Simulation summary

r²SCAN+rVV10 run on KGaSi2O6 [I41/a] finished: density ρ = 2.95 g/cm³, signed distance to the hull of all other phases (positive above) = 7 meV per atom, energy of cohesion = 5.80 eV atom⁻¹